Computed values

ωB97X-D3(BJ) gives gaseous Ru(C4H6)(CO)3⁻ (doublet, rearranged, anion of: (butadiene)tricarbonylruthenium) a stockholder (Hirshfeld) charge on Ru of 0.20 e and an unpaired spin population on ruthenium from Hirshfeld analysis of 0.57.
PBEsol on rescaled r2SCAN geometries gives H trapped at a vacancy in Mo (Im-3m) (H next to 5 Mo) an Eb of interstitial H to the vacancy (no ZPE, Eb > 0 for attraction) of 1.04 eV and an Eb(H–vacancy) for interstitial H (positive = bound, incl. r²SCAN ZPE) of 1.17 eV.
ωB97M-V//ωB97X-D3(BJ) predicts that the gas-phase dissociation Mo(NtBu)Cl⁺ → MoCl⁺ + NtBu (remark: not checked against measurements) has a dissociation energy (T = 0 K) of 5.15 eV.
DFT-r2SCAN gives substitutional arsenic on the oxygen site (As_O) in rhombohedral Ga1 In1 O4 Zn1 (R3m) (lattice site of multiplicity 3 and Wyckoff letter a, bonded to 1 Ga and 3 Zn, bond lengths averaging 1.98 Å) an unpaired-electron count n_unp at a net charge of +5 of 0.0, an unpaired-electron count n_unp at a net charge of +1 of 0.0, an unpaired-electron count n_unp at a net charge of 0 of 1 and an unpaired-electron count n_unp at a net charge of -1 of 0.0.